{"formula": "monoclinic CsMgAgSe2", "sg": "C2/m", "case": "neutral Se vacancy defect (VSe), relative to the pure elements, supercell of 30 atoms", "xc": "GGA-PBEsol", "formation enthalpy [eV]": 2.61}
{"formula": "InGa3P2Sb2", "sg": "P-4m2", "case": "neutral In-on-Ga antisite (next to 4 Sb), 32-atom cell, from the pure elements", "xc": "WC", "remark": "doubtful: it includes the strain energy of another functional's geometry", "formation enthalpy [eV]": 0.42}
{"formula": "Mg2Zn3S4Se", "sg": "Cm", "case": "neutral S vacancy (site 4 of 4), 30-atom cell, from the pure elements", "xc": "r²SCAN", "formation enthalpy [eV]": 4.38}
{"formula": "orthorhombic BaLaCuS2Se", "sg": "Cmcm", "case": "neutral Se antisite on the S site (SeS), relative to the pure elements, supercell of 36 atoms", "xc": "PET-MAD-S 1.6 (machine-learned potential)", "formation enthalpy [eV]": 0.27}